amorphous indium zinc oxide with an atomic In:Zn ratio of 1:3, Zn atom (bonded to 4 O; 3.48 Å from the defect) at interstitial H (charge -1; as H on metal; nearest metals Zn at 1.7 Å, Zn at 1.7 Å, In at 2.6 Å, Zn at 2.8 Å and Zn at 3.0 Å)
functional: DFT-r2SCAN
remark: not checked against measurements; a learned potential made the glass; usually not the lowest form at this charge; includes a lasting rearrangement of the glass; without the cell's charged background, about 0.2 eV higher per unit of positive charge; with the core hole its sign may differ
initial-state Zn 1s binding-energy shift (relative to its element's mean in the defect-free film): -0.49 eV
initial-state Zn 1s binding-energy shift (relative to the same atom without the defect): 0.01 eV

non-crystalline In–Ga–Zn oxide with [In]:[Ga]:[Zn] = 5:1:3, Zn atom (bonded to 5 O; 3.77 Å from the defect) at an O vacancy holding one H (charge +1; as H on metal; the missing O was bonded to 3 In and 1 Zn; nearest metals Zn at 1.6 Å, In at 2.1 Å, In at 2.6 Å, Zn at 3.0 Å and In at 3.0 Å)
functional: DFT-r2SCAN
remark: not checked against measurements; a learned potential made the glass; without the cell's charged background, about 0.2 eV higher per unit of positive charge; with the core hole its sign may differ
initial-state Zn 1s binding-energy shift (relative to its element's mean in the defect-free film): -0.44 eV
initial-state Zn 1s binding-energy shift (relative to the same atom without the defect): -0.13 eV

low-density amorphous structure of InGaZnO4 at 5.53 grams per cubic centimetre, Zn atom (bonded to 4 O; 3.50 Å from the defect) at interstitial H (charge -1; as a hydroxyl; nearest metals Ga at 2.4 Å, Zn at 2.5 Å, Ga at 2.7 Å, In at 2.9 Å and Zn at 3.0 Å)
functional: DFT-r2SCAN
remark: not checked against measurements; a learned potential made the glass; metals trap two of the electrons, and in HSE06 such forms are almost never as stable as charge +1; includes a lasting rearrangement of the glass; without the cell's charged background, about 0.2 eV higher per unit of positive charge; with the core hole its sign may differ
initial-state Zn 1s binding-energy shift (relative to its element's mean in the defect-free film): -0.06 eV
initial-state Zn 1s binding-energy shift (relative to the same atom without the defect): -0.05 eV

amorphous indium zinc oxide with an atomic In:Zn ratio of 1:2, Zn atom (bonded to 4 O; 3.58 Å from the defect) at interstitial H (charge -1; as a hydroxyl; nearest metals Zn at 2.5 Å, Zn at 2.5 Å, In at 2.5 Å, Zn at 2.6 Å and Zn at 2.8 Å)
functional: DFT-r2SCAN
remark: not checked against measurements; a learned potential made the glass; metals trap two of the electrons, and in HSE06 such forms are almost never as stable as charge +1; without the cell's charged background, about 0.2 eV higher per unit of positive charge; with the core hole its sign may differ
initial-state Zn 1s binding-energy shift (relative to its element's mean in the defect-free film): 0.25 eV
initial-state Zn 1s binding-energy shift (relative to the same atom without the defect): -0.39 eV

non-crystalline In–Ga–Zn oxide with [In]:[Ga]:[Zn] = 1:3:6, Zn atom (bonded to 4 O; 3.05 Å from the defect) at an O vacancy (charge +2; the missing O was bonded to 1 In and 2 Zn; nearest metals In at 2.3 Å, Zn at 2.6 Å, Zn at 2.9 Å, Zn at 2.9 Å and Zn at 3.1 Å)
functional: DFT-r2SCAN
remark: not checked against measurements; a learned potential made the glass; without the cell's charged background, about 0.2 eV higher per unit of positive charge; with the core hole its sign may differ
initial-state Zn 1s binding-energy shift (relative to its element's mean in the defect-free film): 0.16 eV
initial-state Zn 1s binding-energy shift (relative to the same atom without the defect): 0.22 eV

non-crystalline In–Ga–Zn oxide with [In]:[Ga]:[Zn] = 1:1:2, Zn atom (bonded to 4 O; 2.41 Å from the defect) at an O vacancy (charge +2; the missing O was bonded to 2 In and 2 Zn; nearest metals In at 2.0 Å, Zn at 2.4 Å, In at 2.5 Å, Zn at 3.2 Å and Zn at 3.3 Å)
functional: DFT-r2SCAN
remark: not checked against measurements; a learned potential made the glass; includes a lasting rearrangement of the glass; without the cell's charged background, about 0.2 eV higher per unit of positive charge; with the core hole its sign may differ
initial-state Zn 1s binding-energy shift (relative to its element's mean in the defect-free film): 0.55 eV
initial-state Zn 1s binding-energy shift (relative to the same atom without the defect): 0.54 eV

amorphous gallium zinc oxide with an atomic Ga:Zn ratio of 1:2, Zn atom (bonded to 4 O; 3.54 Å from the defect) at interstitial H (charge -1; as H on metal; nearest metals Zn at 1.6 Å, Zn at 1.6 Å, Zn at 2.6 Å, Zn at 2.8 Å and Zn at 3.5 Å)
functional: DFT-r2SCAN
remark: not checked against measurements; a learned potential made the glass; usually not the lowest form at this charge; includes a lasting rearrangement of the glass; without the cell's charged background, about 0.2 eV higher per unit of positive charge; with the core hole its sign may differ
initial-state Zn 1s binding-energy shift (relative to its element's mean in the defect-free film): -0.20 eV
initial-state Zn 1s binding-energy shift (relative to the same atom without the defect): -0.15 eV

non-crystalline In–Ga–Zn oxide with [In]:[Ga]:[Zn] = 2:1:1, Zn atom (bonded to 5 O; to 4 O without the defect; 3.79 Å from the defect) at an O vacancy (charge 0; the missing O was bonded to 3 In and 1 Zn; nearest metals Zn at 1.7 Å, In at 2.1 Å, In at 2.1 Å, In at 2.6 Å and In at 3.5 Å)
functional: DFT-r2SCAN
remark: not checked against measurements; a learned potential made the glass; with the core hole its sign may differ
initial-state Zn 1s binding-energy shift (relative to its element's mean in the defect-free film): -0.11 eV
initial-state Zn 1s binding-energy shift (relative to the same atom without the defect): -0.27 eV